Crystal & Space group & Case & Theory & Result \\
\hline
La4SnSe3 (lanthanum tin selenide) & I4/mmm & - & r²SCAN & density of states within about 0.2 eV of the Fermi level 0.438 states/eV per atom \\
MgRuIrSn & F-43m & - & DFT-LDA & density of states within about 0.2 eV of the Fermi level 0.384 states/eV per atom; mean Fermi velocity 6.594 10⁵ m/s \\
Y2SiSe & R-3m & (11-20) surface, 6.1 Å film & r²SCAN & density of states within about 0.2 eV of the Fermi level 0.739 states/eV per atom \\
La6Co2Pd intermetallic & P-31m & (11-20)-oriented surface, film thickness 10.4 Å & r2SCAN+rVV10 & density of states within about 0.2 eV of the Fermi level 0.969 states/eV per atom \\